{"formula": "(1 0 1)-oriented MnHf2B2 surface", "sg": "No. 127", "case": "8.7 Å slab", "xc": "r2SCAN", "theoretical band gap [eV]": 0.00}
{"formula": "(1 1 0)-oriented AgAuMn surface", "sg": "No. 107", "case": "11.8 Å slab", "xc": "MS-PBEl", "remark": "doubtful", "density of states within about 0.2 eV of the Fermi level [states/eV per atom]": 0.407}
{"formula": "Sn4PdPtCa2", "sg": "No. 38", "case": "Ag_{Pd} center, on 1 of 4 sublattice sites", "xc": "r2SCAN", "lattice constant a [Å]": 7.427, "lattice constant b [Å]": 4.458, "lattice constant c [Å]": 11.29, "mean distance from the doped site to its 9 nearest neighbours [Å]": 3.020, "change in volume per atom [%]": 0.921}
{"formula": "(0001)-oriented Rh9TaPu2 surface", "sg": "No. 164", "case": "6.8 Å slab", "xc": "mBEEF", "work function [eV]": 3.96}
{"formula": "Pt4Ca3Si2", "sg": "No. 12", "case": "neutral V_{Pt} center (3-fold site), 27-atom simulation cell", "xc": "r2SCAN+SOC", "density of states within about 0.4 eV of the Fermi level [states/eV per atom]": 0.453}
{"formula": "NiPdSr2As4", "sg": "No. 6", "case": "Cd_{Pd} center, on 1 of 4 sublattice sites", "xc": "PBEsol", "remark": "doubtful: the average over energy may be far from the value at the Fermi level itself, and can even change the other way", "density of states within about 0.4 eV of the Fermi level [states/eV per atom]": 0.411}
{"formula": "As14In2Te19", "sg": "P1", "case": "far pair", "xc": "rVV10", "theoretical gap between filled and empty levels [eV]": 0.000}
{"formula": "AgIrTi4", "sg": "No. 123", "xc": "MS2", "density of states within about 0.4 eV of the Fermi level [states/eV per atom]": 0.530}
{"formula": "(11-20)-oriented Cu2AgRu surface", "sg": "No. 156", "case": "8.0 Å slab", "xc": "r2SCAN", "net moment [μB per atom]": 0.22}
{"formula": "(0 0 1)-oriented ordered Ga0.5Al0.5P surface", "sg": "No. 11", "case": "19.3 Å slab", "xc": "LDA", "electron affinity [eV]": 4.20}
{"formula": "Ga4SrBaO8", "sg": "No. 44", "case": "Zn_{Ga} center, on 1 of 8 sublattice sites", "xc": "r2SCAN+rVV10", "net spin moment of the cell [μB]": 1, "largest spin moment on one atom [μB]": 0.367}
{"formula": "(0 0 1)-oriented Ga2Co surface", "sg": "No. 63", "case": "22.4 Å slab", "xc": "HISS", "density of states within about 0.2 eV of the Fermi level [states/eV per atom]": 0.232}
{"formula": "HfAuAg", "sg": "P4/nmm", "xc": "PET-OMAD-S (machine-learned potential)", "remark": "without LO-TO splitting", "top optical phonon [cm⁻¹]": 156}
{"formula": "(0 0 1)-oriented InKGe2O6 surface", "sg": "No. 15", "case": "5.4 Å slab", "xc": "r2SCAN", "surface energy [J/m²]": 1.06}
{"formula": "Al3InSc3N7", "sg": "No. 8", "case": "neutral O_{i} center, 42-atom simulation cell", "xc": "HSE06", "theoretical widest gap near the Fermi level [eV]": 2.945, "theoretical gap between filled and empty levels [eV]": 2.945}
{"formula": "Ga2ZnSr", "sg": "No. 63", "xc": "PBEsol", "bulk modulus [GPa]": 52}